According to binary-encounter-Bethe (BEB) theory on Hartree-Fock orbitals with an ωB97M-V threshold, gaseous MoMe(CO) (name: carbonyl(methyl)molybdenum) (remark: not checked against measurements; Hartree-Fock's electronic state may differ from DFT's) has a peak total electron-impact ionization cross section of 11.4 Å² and an electron energy at the peak of the ionization cross section of 72 eV.
According to scalar-relativistic Hartree-Fock, an isolated neutral Ar–Zr atom pair (lowest-lying state found, central collision (b = 0), energy in the centre-of-mass frame) (remark: not checked against measurements) has a distance of closest approach (at 1000 eV) of 0.551 Å and a distance of closest approach (at 3000 eV) of 0.3765 Å.
At the HSE06 on r²SCAN+rVV10 geometries level, polar orthorhombic (Pca21) Hf0.5Zr0.5O2 with Ti on 6.25% of the cation sites ((111) film at +2% biaxial strain, one quasi-random Hf15Zr15Ti2O64 cell, uniform polarization reversal with the polar and spacer layers swapping roles) (remark: another path to the same state is lower) shows a calculated band gap (at the transition state) of 5.10 eV.
At the ωB97M-V//ωB97X-D3(BJ) level, the gas-phase dissociation ZnMePh⁻ → ZnMe⁻ + Ph (remark: not checked against measurements; the ion is at best metastable) shows a dissociation energy at 0 K of 2.44 eV.
According to ωB97M-V/SMD//B3LYP-D4, the first transition state in the aqueous cleavage of the Ti-N bond of Ti(OH)3-NHTi(OH)3 (a cluster model of the oxidised surface of a nitride of Ti) by NH2OH (by its O) (3 further explicit waters, etchant at 1 mol/L, a path on which the metal first binds the new group; at this point: Ti-O forms) has a Ti-N Wiberg bond order (bond to the leaving group) of 0.53, an intrinsic atomic orbital charge on the central Ti of 1.41 e, an intrinsic atomic orbital charge on the leaving N of -0.96 e and a Ti-O Wiberg bond order (forming bond) of 0.04.
According to LAK + Boltzmann transport with a constant mean free path, ScPdSn in P-62c (r2SCAN structure) (remark: not checked against measurements) has a transverse orbital magnetoresistance Δρ/ρ (averaged over three axes, with field times mean free path at 100 T nm) of 2.7 %, a transverse orbital magnetoresistance Δρ/ρ (averaged over three axes, with field times mean free path at 1000 T nm) of 63 %, a longitudinal orbital magnetoresistance Δρ/ρ (averaged over three axes, with field times mean free path at 100 T nm) of 0.80 % and a longitudinal orbital magnetoresistance Δρ/ρ (averaged over three axes, with field times mean free path at 1000 T nm) of 16 %.
At the r²SCAN+rVV10 on rescaled rev-vdW-DF2 geometries level, a single Hf_Mo defect on a site 4.0 Å under the stepped (321) surface of Mo (remark: the same calculation in rev-vdW-DF2 missed its lab check on pure metals) shows a substitution energy (Hf taken from solid Hf, Mo returned to solid Mo) of -0.46 eV.
At the r²SCAN ΔSCF on r²SCAN+rVV10 geometries level, a surface Ir atom (bonded to 9 Ir, and to F of the adsorbate; level with the adsorbate-free surface's top heavy atom) beside reacted SF4 (split into F3S (on Ir) and F (on Ir)) on clean (111) surface of iridium (adsorbed at an areal density of 0.98/nm²) (remark: its lab check passed, but had no case like this; other products may be lower) shows a core-level Ir 4f7/2 binding energy (from the Fermi level, calibrated to one measured line) of 60.95 eV, a core-level Ir 4f7/2 binding-energy shift (relative to the substrate's own line) of 0.15 eV, an initial-state part of the Ir 4f7/2 shift (relative to the substrate's own line) of 0.14 eV and a final-state (screening) part of the Ir 4f7/2 shift (relative to the substrate's own line) of 0.01 eV.